Calculated properties

Crystal  Symmetry  Functional  Remark  Hole eff. mass (directional harmonic avg.) [m0]
SnZnO2  P4mm, tetragonal  DFT (LDA)  doubtful  1.062